Calculated properties

hexagonal TiPdGe (space group No. 189), r²SCAN geometry; LAK; mean Fermi velocity: 2.57 ×10⁵ m/s
H added to a Ga vacancy near the interface of amorphous SiO2 on amorphous InGaZnO4, 2.6 Å from interface 1 on the amorphous InGaZnO4 side; TASK (remark: one site in one model; the glass itself may hold the carrier; includes a wider rearrangement of the stack; the same calculation in HSE06 missed its lab check); transition level above valence band of amorphous InGaZnO4 (0/-2): 0.60 eV